{"formula": "AuPd2InSn2", "case": "(10-10) film, about 12 Å thick (on the ordered crystal's own axes), with Cu for the outermost Sn", "xc": "HSE06 hybrid DFT", "density of states within about 0.2 eV of the Fermi level [states/eV per atom]": 0.324}
{"formula": "AgAuPdSn", "sg": "P3m1", "case": "(11-20) surface, 7.7 Å film", "xc": "r2SCAN meta-GGA", "density of states within about 0.2 eV of the Fermi level [states/eV per atom]": 0.366}